Calculated properties

Calculations on La8Bi2SbAs3Te2 [No. 2] with PET-OMat-S (machine-learned potential) yield a K_0 of 56 GPa.